First-principles data

Calculations on Ca2Pt3Sn (space group R-3m) with DFT-r2SCAN yield a room-temperature resistivity of 16.8 μΩ cm.
Calculations on tetragonal Cs2MoOF5 (space group I4mm, no. 107) (-3.6% biaxial strain parallel to (001)) with DFT (LDA) yield an atomic volume of 17.7 Å^3/atom.